Task: estimate the r²SCAN result for Ru2Si in Pnma.
Answer: total magnetic moment per atom 0.0 μB per atom

Task: estimate the optB86b-vdW result for FHgTl in P4mm, tetragonal.
Answer: total magnetic moment per atom 0.0 μB per atom

Q: What does r²SCAN+rVV10 give for B2CoO6Sc in P21/c, monoclinic?
A: The total magnetic moment per atom is 0.0 μB per atom.

Q: What does r²SCAN give for ZrGe in Pnma?
A: The total magnetic moment per atom is 0.0 μB per atom.

Q: What does r²SCAN+rVV10 give for lithium indium ditelluride in R-3m, rhombohedral?
A: The total magnetic moment per atom is 0.0 μB per atom.

Task: estimate the r²SCAN+rVV10 result for La7Lu in Fm-3m, cubic.
Answer: total magnetic moment per atom 0.0 μB per atom

Q: What does r²SCAN give for BGe3H2Th3 in P-62m, hexagonal?
A: The total magnetic moment per atom is 0.0 μB per atom.

Q: What does GGA-PBEsol give for Au2Ga2Th in I4/mmm, tetragonal?
A: The total magnetic moment per atom is 0.0 μB per atom.

Q: What does r²SCAN give for NaPaKr2Cl6 in Fm-3m?
A: The total magnetic moment per atom is 0.0 μB per atom.

Q: What does optB86b-vdW give for F6I2W in Fmmm, orthorhombic?
A: The total magnetic moment per atom is 0.0 μB per atom.

Task: estimate the LDA result for I4PSZr4 in P2/m, monoclinic.
Answer: total magnetic moment per atom 0.0 μB per atom

Q: What does r²SCAN give for Y2Si2O(P2O7)3 in R-3c?
A: The total magnetic moment per atom is 0.0 μB per atom.

Q: What does r²SCAN give for Hg2Nb2O6Se in I-42d?
A: The total magnetic moment per atom is 0.0 μB per atom.

Task: estimate the HSE06 result for K2MgO7Ta2 in R-3m, rhombohedral.
Answer: total magnetic moment per atom 0.0 μB per atom

Task: estimate the r²SCAN result for CrLa2MnO6 in C2/m, monoclinic.
Answer: total magnetic moment per atom 0.0 μB per atom

Q: What does r²SCANh give for KNa(IO3)2 in R3?
A: The total magnetic moment per atom is 0.0 μB per atom.